Simulation summary

Compound  Theory  Remark  Activation energy for adatom hopping on the upper terrace [eV]  Step-edge diffusion barrier (hopping along the step's foot) [eV]  E$_a$ for step descent by hopping (initial state at the upper step edge) [eV]  Ehrlich-Schwoebel (ES) barrier, hopping mechanism, as descent saddle minus terrace saddle [eV]  Step-edge exchange barrier for downward transport, referenced to the adatom at the upper edge [eV]  Ehrlich-Schwoebel (ES) barrier, exchange mechanism, as descent saddle minus terrace saddle [eV]
isolated Cu adatom at an Ni-alloyed A-type step edge on Cu(111) (Ni in alternate edge sites)  GGA-PBEsol  the same calculation in r2SCAN+rVV10 missed its lab check on barriers; the added element's arrangement is assumed  0.072  0.426  0.551  0.365  0.478  0.292